Relaxed structures from a DFT study of Hf on Ta's site at the 1/2⟨111⟩ screw dislocation in Ta (Im-3m)

They can include metastable forms and reference structures, such as a clean host or a free molecule. Learned potentials proposed many of the starting structures, and made any amorphous part.

The defect in the dipole's cell (HfTa404), relaxed in PBEsol with the first 222 atoms held:
405
Lattice="20.1175 -20.9409 1.3583 20.1175 20.9409 -1.3583 0 0 8.5265" pbc="T T T"
Ta 20.804 17.443 -1.094
Ta 27.516 10.471 -0.531
Ta 23.479 8.151 -0.363
Ta 23.48 12.792 -0.355
Ta 19.458 5.823 -0.274
Ta 19.456 10.471 -0.34
Ta 19.476 1.164 -0.065
Ta 19.476 19.778 -0.01
Ta 15.485 -1.178 0.117
Ta 10.098 3.543 0.249
Ta 4.705 -1.177 0.336
Ta 30.211 5.833 0.265
Ta 11.452 -3.509 0.509
Ta 26.17 8.152 0.489
Ta 26.17 12.791 0.496
Ta 11.443 -8.153 0.598
Ta 18.118 8.146 0.607
Ta 22.138 10.472 0.596
Ta 8.746 1.156 0.714
Ta 4.737 3.485 0.741
Ta 22.137 5.828 0.661
Ta 22.138 15.115 0.682
Ta 18.129 3.491 0.756
Ta 7.401 -5.836 0.891
Ta 14.124 1.143 0.868
Ta 18.154 -1.172 1.024
Ta 32.905 5.837 1.008
Ta 18.167 -15.114 1.217
Ta 3.366 -3.504 1.169
Ta 7.351 -1.213 1.179
Ta 18.167 -10.471 1.303
Ta 14.141 -3.52 1.258
Ta 28.863 8.154 1.301
Ta 14.135 -12.79 1.402
Ta 14.135 -8.151 1.41
Ta 3.385 1.16 1.489
Ta 12.771 3.489 1.484
Ta 24.823 5.833 1.543
Ta 24.824 10.471 1.48
Ta 10.094 -10.47 1.628
Ta 10.095 -5.832 1.634
Ta 10.096 -1.192 1.639
Ta 16.785 5.818 1.579
Ta 20.797 8.15 1.568
Ta 20.796 12.794 1.581
Ta 24.825 15.109 1.56
Ta 20.803 3.499 1.711
Ta 20.804 17.443 1.748
Ta 16.803 1.158 1.829
Ta 20.829 -19.777 1.908
Ta 7.421 3.49 1.853
Ta 6.049 -3.521 2.023
Ta 16.822 -17.436 2.087
Ta 20.845 -15.119 2.147
Ta 16.823 -3.507 2.117
Ta 12.84 -1.213 2.105
Ta 31.56 8.154 2.078
Ta 16.825 -12.791 2.253
Ta 16.826 -8.151 2.261
Ta 2.035 -1.172 2.281
Ta 27.516 10.471 2.311
Ta 12.789 -10.47 2.43
Ta 12.789 -5.837 2.379
Ta 6.066 1.143 2.444
Ta 27.517 5.838 2.362
Ta 38.271 1.172 2.46
Ta 23.479 8.151 2.48
Ta 19.456 10.471 2.502
Ta 23.48 12.792 2.488
Ta 11.444 1.152 2.59
Ta 15.453 3.483 2.594
Ta 19.458 5.823 2.568
Ta 8.746 -8.153 2.663
Ta 8.739 -3.509 2.764
Ta 19.476 1.164 2.777
Ta 19.476 19.778 2.833
Ta 19.501 -17.442 2.993
Ta 15.485 -1.178 2.959
Ta 10.098 3.543 3.091
Ta 30.211 5.833 3.107
Ta 15.48 -15.108 3.181
Ta 19.509 -12.793 3.16
Ta 15.482 -5.833 3.197
Ta 4.705 -1.177 3.178
Ta 15.481 -10.47 3.261
Ta 26.17 8.152 3.331
Ta 26.17 12.791 3.339
Ta 11.443 -8.153 3.44
Ta 11.452 -3.509 3.352
Ta 18.118 8.146 3.449
Ta 22.138 10.472 3.438
Ta 22.137 5.828 3.503
Ta 22.138 15.115 3.524
Ta 8.746 1.156 3.556
Ta 4.737 3.485 3.583
Ta 18.129 3.491 3.598
Ta 7.401 -5.836 3.733
Ta 14.124 1.143 3.71
Ta 32.905 5.837 3.85
Ta 22.175 -17.45 3.944
Ta 18.154 -1.172 3.866
Ta 3.366 -3.504 4.011
Ta 7.351 -1.213 4.021
Ta 18.167 -15.114 4.059
Ta 18.167 -10.471 4.145
Ta 14.141 -3.52 4.1
Ta 28.863 8.154 4.143
Ta 14.135 -12.79 4.245
Ta 14.135 -8.151 4.252
Ta 3.385 1.16 4.331
Ta 12.771 3.489 4.326
Ta 24.824 10.471 4.322
Ta 16.785 5.818 4.422
Ta 24.823 5.833 4.386
Ta 20.797 8.15 4.41
Ta 20.796 12.794 4.423
Ta 24.825 15.109 4.402
Ta 10.094 -10.47 4.47
Ta 10.095 -5.832 4.476
Ta 10.096 -1.192 4.481
Ta 20.803 3.499 4.553
Ta 20.804 17.443 4.59
Ta 16.803 1.158 4.671
Ta 7.421 3.49 4.695
Ta 20.829 -19.777 4.751
Ta 16.822 -17.436 4.93
Ta 6.049 -3.521 4.865
Ta 12.84 -1.213 4.947
Ta 31.56 8.154 4.92
Ta 20.845 -15.119 4.989
Ta 16.823 -3.507 4.959
Ta 16.824 -12.791 5.095
Ta 16.826 -8.151 5.103
Ta 2.035 -1.172 5.123
Ta 12.789 -5.837 5.221
Ta 27.517 5.837 5.204
Ta 27.516 10.471 5.153
Ta 12.789 -10.47 5.272
Ta 6.066 1.143 5.286
Ta 38.271 1.172 5.302
Ta 23.479 8.151 5.322
Ta 19.456 10.471 5.344
Ta 23.48 12.792 5.33
Ta 11.444 1.152 5.432
Ta 15.453 3.483 5.436
Ta 19.458 5.823 5.41
Ta 8.746 -8.153 5.505
Ta 8.739 -3.509 5.606
Ta 19.476 1.164 5.619
Ta 19.476 19.778 5.675
Ta 19.501 -17.442 5.835
Ta 15.485 -1.178 5.801
Ta 10.098 3.543 5.934
Ta 30.211 5.833 5.949
Ta 15.48 -15.108 6.023
Ta 19.509 -12.793 6.002
Ta 15.482 -5.833 6.039
Ta 4.705 -1.177 6.02
Ta 15.481 -10.47 6.103
Ta 11.452 -3.509 6.194
Ta 26.17 8.152 6.173
Ta 26.17 12.791 6.181
Ta 11.443 -8.153 6.282
Ta 22.137 5.828 6.345
Ta 18.118 8.146 6.291
Ta 22.138 10.472 6.28
Ta 8.746 1.156 6.398
Ta 4.736 3.485 6.425
Ta 18.129 3.491 6.441
Ta 22.138 15.115 6.365
Ta 7.401 -5.836 6.575
Ta 14.124 1.143 6.553
Ta 18.154 -1.172 6.708
Ta 32.905 5.837 6.692
Ta 22.175 -17.45 6.786
Ta 18.167 -15.114 6.901
Ta 3.366 -3.504 6.854
Ta 14.141 -3.52 6.942
Ta 7.351 -1.213 6.863
Ta 18.167 -10.471 6.987
Ta 28.863 8.154 6.985
Ta 14.135 -12.79 7.087
Ta 14.135 -8.151 7.094
Ta 3.385 1.16 7.173
Ta 12.771 3.489 7.168
Ta 24.823 5.833 7.227
Ta 24.824 10.471 7.163
Ta 24.825 15.109 7.244
Ta 10.094 -10.47 7.313
Ta 10.095 -5.832 7.318
Ta 10.096 -1.192 7.323
Ta 16.785 5.818 7.263
Ta 20.797 8.15 7.252
Ta 20.796 12.794 7.264
Ta 20.803 3.499 7.395
Ta 16.803 1.158 7.513
Ta 7.421 3.49 7.536
Ta 20.829 -19.777 7.593
Ta 6.049 -3.521 7.707
Ta 16.822 -17.436 7.772
Ta 20.845 -15.119 7.831
Ta 16.823 -3.507 7.802
Ta 12.839 -1.213 7.789
Ta 31.56 8.154 7.762
Ta 16.824 -12.791 7.938
Ta 16.826 -8.151 7.946
Ta 2.035 -1.172 7.965
Ta 27.517 5.838 8.046
Ta 12.789 -10.47 8.114
Ta 12.789 -5.837 8.063
Ta 6.066 1.143 8.128
Ta 38.271 1.173 8.144
Ta 8.746 -8.153 8.347
Ta 11.444 1.152 8.274
Ta 15.453 3.483 8.277
Ta 8.739 -3.509 8.448
Ta 19.501 -17.442 8.678
Ta 19.508 -12.793 8.845
Ta 15.48 -15.108 8.865
Ta 15.481 -10.47 8.946
Ta 15.482 -5.833 8.882
Ta 22.175 -17.45 9.629
Ta 11.433 10.466 -0.602
Ta 15.445 8.142 -0.408
Ta 15.447 12.796 -0.391
Ta 23.481 3.509 -0.218
Ta 19.46 15.12 -0.248
Ta 34.257 3.522 -0.124
Ta 6.074 5.813 -0.017
Ta 30.212 1.198 0.26
Ta 10.096 8.141 0.263
Ta 27.516 -3.44 0.412
Ta 36.923 -1.158 0.411
Ta 27.512 -8.195 0.548
Ta 14.115 5.814 0.529
Ta 14.109 10.468 0.475
Ta 26.164 3.524 0.64
Ta 18.119 12.796 0.621
Ta 32.956 1.214 0.722
Ta 31.598 -5.823 0.82
Ta 18.132 17.451 0.798
Ta 22.15 1.174 0.875
Ta 26.176 -1.128 1.032
Ta 22.174 -3.489 1.139
Ta 8.749 5.823 1.104
Ta 18.168 -5.827 1.237
Ta 35.572 -3.482 1.16
Ta 31.562 -1.152 1.197
Ta 22.186 -12.797 1.279
Ta 22.185 -8.147 1.289
Ta 26.195 -10.483 1.43
Ta 26.199 -5.813 1.357
Ta 28.855 3.513 1.389
Ta 12.772 8.144 1.364
Ta 12.775 12.794 1.382
Ta 16.781 10.47 1.514
Ta 30.212 -8.148 1.633
Ta 30.209 -3.543 1.642
Ta 35.602 1.179 1.563
Ta 16.788 15.125 1.609
Ta 24.82 1.181 1.782
Ta 34.241 -5.814 1.926
Ta 20.828 -1.163 1.964
Ta 31.568 3.51 1.976
Ta 24.85 -3.483 2.141
Ta 28.863 -1.147 2.149
Ta 20.848 -10.471 2.239
Ta 20.847 -5.822 2.169
Ta 11.442 5.824 2.248
Ta 11.433 10.467 2.239
Ta 24.861 -12.801 2.293
Ta 24.859 -8.143 2.302
Ta 34.243 -1.142 2.3
Ta 15.444 8.143 2.434
Ta 28.877 -10.475 2.5
Ta 28.873 -5.827 2.53
Ta 15.444 12.799 2.452
Ta 27.468 1.216 2.639
Ta 23.481 3.509 2.624
Ta 19.461 15.12 2.595
Ta 34.257 3.521 2.718
Ta 6.075 5.814 2.825
Ta 32.886 -3.487 2.891
Ta 23.501 -1.158 2.912
Ta 19.502 -3.499 3.029
Ta 23.519 -15.125 3.135
Ta 30.212 1.193 3.101
Ta 10.094 8.145 3.104
Ta 23.525 -10.471 3.229
Ta 19.508 -8.149 3.172
Ta 23.518 -5.817 3.154
Ta 27.532 -3.485 3.249
Ta 36.922 -1.159 3.254
Ta 14.108 10.471 3.316
Ta 27.536 -12.798 3.363
Ta 27.533 -8.151 3.379
Ta 14.116 5.814 3.371
Ta 26.165 3.522 3.482
Ta 18.119 12.797 3.463
Ta 32.956 1.214 3.564
Ta 18.131 17.451 3.64
Ta 31.566 -5.826 3.651
Ta 22.151 1.173 3.717
Ta 26.181 -1.137 3.872
Ta 8.75 5.824 3.945
Ta 22.177 -3.49 3.981
Ta 35.569 -3.485 4.004
Ta 31.563 -1.149 4.039
Ta 22.187 -12.796 4.121
Ta 22.188 -8.146 4.13
Ta 18.167 -5.827 4.079
Ta 26.183 -5.814 4.196
Ta 28.854 3.511 4.23
Ta 12.774 8.142 4.206
Ta 12.775 12.797 4.226
Ta 26.199 -10.474 4.269
Ta 35.602 1.178 4.405
Ta 16.781 10.471 4.355
Ta 30.214 -8.151 4.478
Ta 30.21 -3.539 4.486
Ta 16.786 15.126 4.452
Ta 24.822 1.179 4.623
Ta 34.233 -5.814 4.765
Ta 20.828 -1.163 4.805
Ta 31.568 3.511 4.818
Ta 20.844 -5.821 5.012
Ta 24.851 -3.48 4.984
Ta 28.861 -1.149 4.991
Ta 24.862 -12.799 5.135
Ta 20.848 -10.471 5.08
Ta 24.86 -8.145 5.146
Ta 34.244 -1.142 5.141
Ta 11.442 5.823 5.09
Ta 11.437 10.459 5.078
Ta 28.875 -10.474 5.343
Ta 28.857 -5.824 5.297
Ta 15.445 8.142 5.277
Ta 15.446 12.798 5.294
Ta 19.46 15.12 5.437
Ta 27.467 1.215 5.481
Ta 23.481 3.508 5.466
Ta 34.258 3.523 5.56
Ta 32.887 -3.488 5.735
Ta 6.074 5.813 5.667
Ta 23.5 -1.155 5.752
Ta 19.501 -3.498 5.871
Ta 30.211 1.2 5.943
Ta 10.095 8.14 5.948
Ta 23.519 -15.125 5.977
Ta 19.508 -8.149 6.014
Ta 23.509 -5.817 5.993
Ta 23.522 -10.473 6.069
Ta 27.533 -3.484 6.094
Ta 36.922 -1.158 6.095
Ta 27.534 -12.802 6.204
Ta 27.535 -8.146 6.223
Ta 14.115 5.814 6.213
Ta 14.11 10.469 6.16
Ta 26.164 3.523 6.324
Ta 18.12 12.797 6.305
Ta 32.959 1.218 6.406
Ta 31.549 -5.823 6.491
Ta 18.132 17.451 6.482
Ta 22.15 1.174 6.559
Ta 26.179 -1.137 6.713
Ta 22.174 -3.487 6.824
Ta 35.572 -3.483 6.846
Ta 8.749 5.822 6.788
Ta 18.168 -5.827 6.921
Ta 31.571 -1.138 6.882
Ta 22.186 -12.797 6.963
Ta 22.185 -8.148 6.975
Ta 26.151 -5.812 7.027
Ta 12.774 8.141 7.049
Ta 26.199 -10.475 7.109
Ta 28.854 3.515 7.072
Ta 12.779 12.792 7.067
Ta 35.603 1.18 7.248
Ta 16.782 10.47 7.198
Ta 30.235 -8.195 7.308
Ta 30.223 -3.496 7.317
Ta 16.788 15.125 7.292
Ta 24.819 1.183 7.464
Ta 34.232 -5.814 7.604
Ta 20.827 -1.163 7.647
Ta 31.568 3.512 7.66
Ta 24.847 -3.476 7.825
Ta 28.857 -1.131 7.829
Ta 20.847 -10.472 7.923
Ta 20.845 -5.821 7.856
Ta 11.443 5.822 7.933
Ta 24.861 -12.802 7.975
Ta 24.856 -8.148 7.988
Ta 34.247 -1.141 7.985
Ta 28.876 -10.484 8.185
Hf 28.865 -5.832 8.176
Ta 27.464 1.223 8.323
Ta 32.89 -3.484 8.577
Ta 23.499 -1.156 8.594
Ta 19.501 -3.498 8.713
Ta 23.519 -15.125 8.819
Ta 23.52 -5.817 8.841
Ta 23.522 -10.472 8.911
Ta 19.507 -8.149 8.856
Ta 27.535 -12.803 9.046

The defect in the dipole's cell (HfTa404), relaxed in PBEsol with the first 222 atoms held:
405
Lattice="20.1175 -20.9409 1.3583 20.1175 20.9409 -1.3583 0 0 8.5265" pbc="T T T"
Ta 20.804 17.443 -1.094
Ta 27.516 10.471 -0.531
Ta 15.443 8.143 -0.408
Ta 23.479 8.151 -0.363
Ta 15.443 12.799 -0.393
Ta 23.48 12.792 -0.355
Ta 19.458 5.823 -0.274
Ta 19.456 10.471 -0.34
Ta 23.482 3.508 -0.218
Ta 19.46 15.12 -0.248
Ta 19.476 1.164 -0.065
Ta 19.476 19.778 -0.01
Ta 10.098 3.543 0.249
Ta 4.705 -1.177 0.336
Ta 30.21 1.193 0.26
Ta 30.211 5.833 0.265
Ta 36.921 -1.159 0.41
Ta 11.452 -3.509 0.509
Ta 14.115 5.815 0.529
Ta 26.17 8.152 0.489
Ta 14.104 10.471 0.475
Ta 26.17 12.791 0.496
Ta 26.166 3.521 0.641
Ta 18.118 8.146 0.607
Ta 22.138 10.472 0.596
Ta 18.118 12.797 0.62
Ta 8.746 1.156 0.714
Ta 32.955 1.214 0.72
Ta 22.137 5.828 0.661
Ta 22.138 15.115 0.682
Ta 31.557 -5.825 0.795
Ta 18.129 3.491 0.756
Ta 18.13 17.451 0.797
Ta 7.401 -5.836 0.891
Ta 14.124 1.143 0.868
Ta 22.152 1.173 0.875
Ta 3.366 -3.504 1.169
Ta 35.57 -3.484 1.158
Ta 7.351 -1.213 1.179
Ta 31.56 -1.156 1.185
Ta 28.863 8.154 1.301
Ta 28.854 3.51 1.389
Ta 12.771 8.145 1.365
Ta 12.771 12.797 1.38
Ta 12.771 3.489 1.484
Ta 24.823 5.833 1.543
Ta 16.779 10.472 1.513
Ta 24.824 10.471 1.48
Ta 10.095 -5.832 1.634
Ta 30.208 -3.543 1.65
Ta 10.096 -1.192 1.639
Ta 16.785 5.818 1.579
Ta 20.797 8.15 1.568
Ta 20.796 12.794 1.581
Ta 16.786 15.125 1.607
Ta 24.825 15.109 1.56
Ta 20.803 3.499 1.711
Ta 20.804 17.443 1.748
Ta 16.803 1.158 1.829
Ta 24.821 1.179 1.782
Ta 34.231 -5.815 1.916
Ta 6.049 -3.521 2.023
Ta 31.567 3.509 1.977
Ta 12.84 -1.213 2.105
Ta 28.862 -1.151 2.151
Ta 11.442 5.825 2.249
Ta 2.035 -1.172 2.281
Ta 34.24 -1.143 2.297
Ta 27.516 10.471 2.311
Ta 27.517 5.838 2.362
Ta 15.443 8.143 2.435
Ta 15.443 12.799 2.449
Ta 23.479 8.151 2.48
Ta 19.456 10.471 2.502
Ta 23.48 12.792 2.488
Ta 11.444 1.152 2.59
Ta 27.466 1.213 2.636
Ta 15.453 3.483 2.594
Ta 23.482 3.508 2.624
Ta 19.458 5.823 2.568
Ta 19.46 15.12 2.594
Ta 8.746 -8.153 2.663
Ta 8.739 -3.509 2.764
Ta 19.476 1.164 2.777
Ta 19.476 19.778 2.833
Ta 32.885 -3.49 2.888
Ta 30.21 1.193 3.102
Ta 10.098 3.543 3.091
Ta 30.211 5.833 3.107
Ta 4.705 -1.177 3.178
Ta 36.921 -1.159 3.252
Ta 26.17 8.152 3.331
Ta 14.104 10.471 3.317
Ta 26.17 12.791 3.339
Ta 11.452 -3.509 3.352
Ta 14.115 5.815 3.371
Ta 18.118 8.146 3.449
Ta 22.138 10.472 3.438
Ta 26.166 3.521 3.483
Ta 22.137 5.828 3.503
Ta 18.118 12.796 3.462
Ta 22.138 15.115 3.524
Ta 31.557 -5.825 3.637
Ta 8.746 1.156 3.556
Ta 32.955 1.214 3.562
Ta 18.129 3.491 3.598
Ta 18.13 17.451 3.639
Ta 7.401 -5.836 3.733
Ta 14.124 1.143 3.71
Ta 22.152 1.173 3.717
Ta 3.366 -3.504 4.011
Ta 35.569 -3.484 4
Ta 7.351 -1.213 4.021
Ta 31.56 -1.156 4.027
Ta 28.863 8.154 4.143
Ta 28.854 3.51 4.232
Ta 12.771 8.145 4.207
Ta 12.771 12.797 4.222
Ta 12.771 3.489 4.326
Ta 24.824 10.471 4.322
Ta 16.785 5.818 4.422
Ta 24.823 5.833 4.386
Ta 20.797 8.15 4.41
Ta 16.779 10.472 4.355
Ta 20.796 12.794 4.423
Ta 16.786 15.125 4.449
Ta 24.825 15.109 4.402
Ta 10.095 -5.832 4.476
Ta 30.208 -3.543 4.492
Ta 10.096 -1.192 4.481
Ta 24.821 1.179 4.624
Ta 20.803 3.499 4.553
Ta 20.804 17.443 4.59
Ta 16.803 1.158 4.671
Ta 34.231 -5.815 4.759
Ta 31.567 3.509 4.819
Ta 6.049 -3.521 4.865
Ta 12.84 -1.213 4.947
Ta 28.862 -1.152 4.993
Ta 2.035 -1.172 5.123
Ta 34.24 -1.143 5.139
Ta 11.441 5.825 5.091
Ta 27.517 5.837 5.204
Ta 27.516 10.471 5.153
Ta 15.443 8.143 5.277
Ta 23.479 8.151 5.322
Ta 19.456 10.471 5.344
Ta 15.443 12.799 5.292
Ta 23.48 12.792 5.33
Ta 11.444 1.152 5.432
Ta 15.453 3.483 5.436
Ta 19.458 5.823 5.41
Ta 19.46 15.12 5.436
Ta 8.746 -8.153 5.505
Ta 27.466 1.213 5.478
Ta 23.482 3.508 5.466
Ta 8.739 -3.509 5.606
Ta 19.476 1.164 5.619
Ta 32.885 -3.489 5.73
Ta 19.476 19.778 5.675
Ta 30.21 1.193 5.944
Ta 10.098 3.543 5.934
Ta 30.211 5.833 5.949
Ta 4.705 -1.177 6.02
Ta 36.921 -1.159 6.094
Ta 11.452 -3.509 6.194
Ta 14.115 5.815 6.213
Ta 26.17 8.152 6.173
Ta 14.104 10.471 6.159
Ta 26.17 12.791 6.181
Ta 26.166 3.521 6.325
Ta 22.137 5.828 6.345
Ta 18.118 8.146 6.291
Ta 22.138 10.472 6.28
Ta 18.118 12.796 6.304
Ta 8.746 1.156 6.398
Ta 32.955 1.214 6.405
Ta 18.129 3.491 6.441
Ta 22.138 15.115 6.365
Ta 31.557 -5.825 6.479
Ta 18.13 17.451 6.481
Ta 7.401 -5.836 6.575
Ta 14.124 1.143 6.553
Ta 22.152 1.173 6.559
Ta 35.569 -3.484 6.842
Ta 3.366 -3.504 6.854
Ta 7.351 -1.213 6.863
Ta 31.56 -1.156 6.869
Ta 12.771 8.145 7.049
Ta 28.863 8.154 6.985
Ta 28.854 3.51 7.073
Ta 12.771 12.797 7.063
Ta 12.771 3.489 7.168
Ta 24.823 5.833 7.227
Ta 16.779 10.472 7.197
Ta 24.824 10.471 7.163
Ta 24.825 15.109 7.244
Ta 10.095 -5.832 7.318
Ta 30.208 -3.543 7.334
Ta 10.096 -1.192 7.323
Ta 16.785 5.818 7.263
Ta 20.797 8.15 7.252
Ta 20.796 12.794 7.264
Ta 16.786 15.125 7.291
Ta 20.803 3.499 7.395
Ta 16.803 1.158 7.513
Ta 24.821 1.179 7.466
Ta 34.231 -5.815 7.6
Ta 6.049 -3.521 7.707
Ta 31.567 3.509 7.661
Ta 12.839 -1.213 7.789
Ta 28.862 -1.152 7.835
Ta 11.442 5.825 7.933
Ta 2.035 -1.172 7.965
Ta 34.24 -1.143 7.981
Ta 27.517 5.838 8.046
Ta 8.746 -8.153 8.347
Ta 11.444 1.152 8.274
Ta 27.466 1.213 8.32
Ta 15.453 3.483 8.277
Ta 8.739 -3.509 8.448
Ta 32.885 -3.489 8.572
Ta 11.432 10.471 -0.601
Ta 34.256 3.521 -0.124
Ta 6.077 5.815 -0.019
Ta 15.484 -1.177 0.118
Ta 10.096 8.146 0.264
Ta 27.536 -3.487 0.415
Ta 27.535 -8.144 0.536
Ta 11.441 -8.153 0.598
Ta 4.738 3.483 0.74
Ta 18.154 -1.171 1.024
Ta 26.183 -1.141 1.03
Ta 32.903 5.836 1.007
Ta 22.176 -3.489 1.142
Ta 8.751 5.825 1.103
Ta 18.165 -15.119 1.219
Ta 18.166 -5.823 1.24
Ta 22.19 -12.802 1.273
Ta 18.16 -10.471 1.298
Ta 22.19 -8.14 1.287
Ta 14.14 -3.519 1.258
Ta 14.134 -12.791 1.4
Ta 26.205 -10.471 1.428
Ta 14.134 -8.149 1.408
Ta 26.193 -5.814 1.368
Ta 3.386 1.158 1.488
Ta 10.092 -10.47 1.628
Ta 30.213 -8.145 1.636
Ta 35.6 1.177 1.563
Ta 20.83 -19.779 1.908
Ta 7.422 3.489 1.852
Ta 20.829 -1.162 1.964
Ta 16.822 -17.437 2.089
Ta 20.845 -15.124 2.148
Ta 16.823 -3.506 2.119
Ta 24.854 -3.48 2.147
Ta 31.557 8.154 2.077
Ta 20.849 -10.471 2.199
Ta 20.846 -5.818 2.174
Ta 11.431 10.471 2.241
Ta 16.822 -12.795 2.254
Ta 24.867 -12.8 2.293
Ta 16.823 -8.147 2.262
Ta 24.866 -8.142 2.308
Ta 12.786 -10.47 2.428
Ta 12.787 -5.836 2.378
Ta 6.066 1.142 2.444
Ta 28.876 -10.47 2.502
Ta 28.866 -5.824 2.492
Ta 38.27 1.17 2.46
Ta 34.256 3.52 2.719
Ta 6.08 5.813 2.825
Ta 23.503 -1.156 2.911
Ta 19.501 -17.447 2.994
Ta 19.502 -3.494 3.031
Ta 15.484 -1.178 2.96
Ta 23.526 -15.136 3.128
Ta 10.097 8.146 3.106
Ta 15.477 -15.111 3.181
Ta 19.509 -12.793 3.165
Ta 23.522 -10.471 3.235
Ta 19.509 -8.15 3.179
Ta 15.478 -5.83 3.198
Ta 23.527 -5.806 3.155
Ta 15.468 -10.47 3.255
Ta 27.536 -3.487 3.257
Ta 27.539 -12.798 3.362
Ta 11.44 -8.153 3.44
Ta 27.539 -8.143 3.377
Ta 4.738 3.482 3.583
Ta 32.903 5.836 3.85
Ta 22.175 -17.456 3.945
Ta 18.153 -1.17 3.866
Ta 26.182 -1.141 3.872
Ta 8.752 5.824 3.946
Ta 22.176 -3.485 3.986
Ta 18.165 -15.118 4.06
Ta 22.211 -12.841 4.104
Ta 18.117 -10.472 4.129
Ta 22.212 -8.1 4.118
Ta 18.166 -5.824 4.081
Ta 14.14 -3.518 4.101
Ta 14.131 -12.792 4.244
Ta 26.196 -5.812 4.212
Ta 26.205 -10.47 4.268
Ta 14.131 -8.148 4.252
Ta 3.386 1.157 4.331
Ta 35.6 1.176 4.406
Ta 10.093 -10.47 4.47
Ta 30.214 -8.145 4.478
Ta 7.423 3.489 4.695
Ta 20.829 -19.78 4.75
Ta 20.829 -1.161 4.806
Ta 16.82 -17.439 4.93
Ta 31.557 8.154 4.919
Ta 20.845 -15.13 4.989
Ta 20.846 -5.811 5.016
Ta 16.822 -3.504 4.959
Ta 24.855 -3.48 4.99
Ta 16.816 -12.796 5.095
Ta 24.872 -12.804 5.134
Hf 20.851 -10.471 5.081
Ta 16.817 -8.146 5.103
Ta 24.871 -8.137 5.149
Ta 11.432 10.471 5.084
Ta 12.786 -5.835 5.222
Ta 12.786 -10.47 5.272
Ta 28.879 -10.47 5.342
Ta 28.867 -5.823 5.335
Ta 6.066 1.143 5.286
Ta 38.27 1.17 5.302
Ta 34.256 3.52 5.561
Ta 6.079 5.812 5.666
Ta 19.501 -17.447 5.836
Ta 15.484 -1.178 5.802
Ta 23.503 -1.155 5.754
Ta 19.503 -3.493 5.872
Ta 10.096 8.145 5.948
Ta 15.476 -15.11 6.022
Ta 23.521 -15.128 5.976
Ta 19.482 -12.837 6.017
Ta 19.483 -8.106 6.031
Ta 15.478 -5.831 6.04
Ta 23.522 -5.814 6.004
Ta 15.477 -10.47 6.102
Ta 23.577 -10.471 6.09
Ta 27.537 -3.487 6.099
Ta 27.539 -12.8 6.204
Ta 27.539 -8.141 6.218
Ta 11.44 -8.153 6.282
Ta 4.737 3.484 6.424
Ta 18.153 -1.17 6.709
Ta 26.183 -1.141 6.715
Ta 32.903 5.836 6.693
Ta 22.176 -17.455 6.786
Ta 22.178 -3.485 6.827
Ta 8.751 5.824 6.789
Ta 18.161 -15.125 6.908
Ta 18.162 -5.816 6.928
Ta 14.139 -3.519 6.943
Ta 22.186 -12.794 6.957
Ta 18.169 -10.471 6.981
Ta 22.187 -8.147 6.971
Ta 14.131 -12.791 7.086
Ta 26.215 -10.47 7.116
Ta 14.131 -8.149 7.094
Ta 26.195 -5.812 7.054
Ta 3.386 1.159 7.173
Ta 35.6 1.176 7.248
Ta 10.093 -10.47 7.312
Ta 30.213 -8.145 7.321
Ta 7.422 3.489 7.537
Ta 20.83 -19.779 7.593
Ta 20.829 -1.162 7.649
Ta 16.821 -17.438 7.773
Ta 20.848 -15.123 7.831
Ta 16.822 -3.505 7.803
Ta 24.854 -3.482 7.831
Ta 31.559 8.154 7.762
Ta 16.821 -12.792 7.936
Ta 16.822 -8.15 7.945
Ta 20.849 -5.817 7.857
Ta 24.866 -12.801 7.976
Ta 20.851 -10.47 7.963
Ta 24.865 -8.14 7.991
Ta 12.788 -10.47 8.112
Ta 12.787 -5.836 8.064
Ta 6.066 1.142 8.128
Ta 38.271 1.171 8.144
Ta 28.878 -10.47 8.185
Ta 28.866 -5.823 8.177
Ta 23.503 -1.156 8.596
Ta 19.502 -17.444 8.68
Ta 19.503 -3.497 8.716
Ta 23.522 -15.128 8.816
Ta 19.506 -12.798 8.849
Ta 23.523 -5.813 8.844
Ta 15.48 -15.108 8.867
Ta 15.476 -10.471 8.943
Ta 23.533 -10.471 8.92
Ta 19.505 -8.144 8.862
Ta 15.481 -5.833 8.884
Ta 27.535 -12.797 9.047
Ta 22.176 -17.451 9.628
